monoclinic Cu1 Ge2 Nd2 O8 (Cm) by r2SCAN shifted to the HSE06 gap -> n (λ = 589 nm, E at 47° to a) 1.83, n at 589 nm along the indicatrix axis 17° from the crystallographic c axis 1.90, index of refraction along b at a wavelength of 589 nm 1.93
orthorhombic Cs2VAs2 (cesium vanadium arsenide) (Ibam) by r2SCAN+rVV10 -> E_form -0.67 eV/atom
Ba3SrCo4O12 (Pmm2) by r2SCAN+U -> electron effective mass along [100] 7.0 m0
orthorhombic Ag3Zn4In intermetallic (Pmma) by DFT-r2SCAN -> E_form 0.01 eV/atom
tetragonal BaCa2Zn intermetallic (I4/mmm) by DFT-r2SCAN -> absolute value of the nuclear quadrupole coupling constant of zinc 1.57 MHz, highest Zn NQR frequency 0.472 MHz
tetragonal YIrAl4Si2 (yttrium iridium aluminum silicide) (P4/mmm) by DFT-r2SCAN -> bandwidth of hyperbolic dispersion 0.00 eV, avg. Im ε_inter for λ from 800 to 2500 nm 34
BaAuAl3 (Cmcm) by DFT-r2SCAN -> bulk modulus 65 GPa
orthorhombic La4Co2Ag intermetallic (Cmcm) by DFT-r2SCAN -> modulus of elasticity in shear 14.0 GPa, Young's modulus E 37.8 GPa, Poisson's ratio σ 0.35, mass density 6.98 g/cm^3, bulk modulus of elasticity 42.2 GPa, universal anisotropy index (5G_V/G_R + K_V/K_R − 6) 0.37
orthorhombic MoPd intermetallic (Pmma) by DFT-r2SCAN -> modulus of elasticity in shear 101 GPa, Young's modulus E 266 GPa, Poisson's ratio σ 0.32, mass density 11.2 g/cm^3, bulk modulus of elasticity 247 GPa, universal anisotropy index (5G_V/G_R + K_V/K_R − 6) 0.61
triclinic As2 Mn1 O8 Zn2 (P-1) by r2SCAN+U -> elastic stiffness constant C44 43.0 GPa, elastic stiffness constant C55 29.5 GPa, elastic stiffness constant C66 56.5 GPa, elastic stiffness constant C14 -8.8 GPa, elastic stiffness constant C15 31.3 GPa, elastic stiffness constant C16 6.0 GPa
monoclinic Po2 Ra2 S2 Si1 (P21/m) by r2SCAN+rVV10 -> first-neighbor distance r(Si–S) 2.13 Å, first-neighbor distance r(Si–Po) 2.62 Å, first-neighbor distance r(Ra–S) 3.28 Å
orthorhombic Ba3Pd4Si4 (barium palladium silicide) (Immm) by DFT-r2SCAN -> calculated band gap 0.00 eV